Computed values

Within r2SCAN with semicore states, a Ga atom (bonded to 4 O at 1.82 to 1.89 Å) (the lower in coupling of 2 such) in amorphous In-Ga-Zn oxide (In:Ga:Zn = 4:1:1) (defect-free, quenched sample 7) (remark: such values missed their lab check; a learned potential made the glass) is found to have a quadrupole coupling C_Q of ⁷¹Ga of 13.5 MHz.
A Ga atom (bonded to 5 O at 1.83 to 2.28 Å) in amorphous indium gallium oxide with an atomic In:Ga ratio of 1:5 (undefected host, quenched structure no. 4) was studied in LAK on r2SCAN geometries (remark: such values missed their lab check; a learned potential made the glass), where its quadrupole coupling C_Q of ⁷¹Ga equals -16.4 MHz.
A Ga atom (bonded to 5 O; 3.47 Å from the defect) at an O vacancy (charge 0; the missing O was bonded to 1 Ga and 2 Zn; nearest metals Ga at 1.5 Å, Zn at 1.5 Å, Zn at 2.1 Å, Ga at 3.2 Å and Zn at 3.4 Å) in amorphous gallium zinc oxide with an atomic Ga:Zn ratio of 1:2 was studied in r2SCAN (remark: such values missed their lab check; a learned potential made the glass), where its quadrupole coupling C_Q of ⁷¹Ga equals 26.1 MHz and its field-gradient asymmetry η equals 0.87.
A Ga atom (bonded to 4 O; 3.51 Å from the defect) at an O vacancy holding two H (charge 0; as two H on metals; the missing O was bonded to 2 In and 1 Ga; nearest metals Ga at 1.8 Å, In at 2.1 Å, In at 2.5 Å, Ga at 3.0 Å and Zn at 3.0 Å) in amorphous In-Ga-Zn-O (In:Ga:Zn = 2:3:1) was studied in HSE06 on r2SCAN geometries (remark: such values missed their lab check; a learned potential made the glass; the sign means little, as η is near 1), where its quadrupole coupling C_Q of ⁷¹Ga equals 13.2 MHz.